compound & system & method & remark & result \\
\hline
amorphous Si$_{3}$N$_{4}$, surface groups: 4.3 NH$_{2}$/nm² + 4.3 NH/nm² & reaction N-H* + SnCl4 → N-SnCl3* + HCl, A = 1.16 nm², P = 10 Pa & transition-state theory on r2SCAN+rVV10 & this method missed its lab check on sticking probabilities; its edge-sharing tetrahedra may be unusually reactive; one patch of a glass that a learned potential made; the saddle may be that of another motion; the slab has a lower form & Arrhenius activation energy of the reaction from the adsorbed state (250 °C) 0.67 eV; log10 of the prefactor of the reaction from the adsorbed state in s⁻¹ (250 °C) 13.5; log10 of the rate constant of the reaction from the adsorbed state in s⁻¹ (250 °C) 7.0; log10 of the reverse rate constant in s⁻¹ (250 °C) 12.7; log10 of the reaction probability per collision (250 °C) 0.0 \\
methylated a-SiO$_{2}$ (SiOCH model) with 2.8 Si-CH$_{3}$ and 1.4 OH per nm² & reaction O-H* + HBpin → O-B(pin)* + H2 (HBpin = pinacolborane), A = 1.45 nm², P = 10 Pa & transition-state theory on optB88-vdW//r2SCAN+rVV10 & r2SCAN+rVV10 missed its lab check on sticking probabilities; one patch of a glass that a learned potential made; the slab may have a lower form & Arrhenius activation energy of the reaction from the adsorbed state (250 °C) 1.67 eV; log10 of the rate constant of the reaction from the adsorbed state in s⁻¹ (250 °C) -3.6; log10 of the reverse rate constant in s⁻¹ (250 °C) -12.5; log10 of the reaction probability per collision (250 °C) -12.8 \\